interstitial O in amorphous Ga-Zn oxide (Ga:Zn = 1:1) by DD-PBE0 (remark: a learned potential made the glass; not checked against measurements, and a related check on crystals missed) => standard deviation over sites of the transition level (0/-2) 0.20 eV, standard deviation over sites of the transition level above valence band (0/-2) 0.22 eV